monoclinic TaV2N [C2/m] by HSE => computed band gap 0.00 eV
cubic V3Te [Pm-3n] by PET-OMat-S (machine-learned potential) => shear modulus (Hill average) 83.08 GPa, Young's modulus (Hill average) 211.4 GPa, elastic constant C11 263.0 GPa, elastic constant C12 100.5 GPa, elastic constant C44 84.29 GPa, Poisson's ratio (Hill average) 0.272
monoclinic SnGe4 [Cm] by TASK => density of states within about 0.4 eV of the Fermi level 0.014 states/eV per atom
triclinic La6As2P3Se [P-1], neutral hydrogen at an interstitial site (H_i), 36-atom cell by optB88-vdW => density of states within about 0.4 eV of the Fermi level 0.182 states/eV per atom